First-principles data

AlB2-type NbB2 [P6/mmm], Al substituting for B, 2.78% Al; PBEsol; density of states N(E) averaged over approximately E_F ± 0.4 eV 0.338 states/eV per atom
Cu3Pd4As [I4/mmm, No. 139]; PBEsol; density of states N(E) averaged over approximately E_F ± 0.4 eV 0.428 states/eV per atom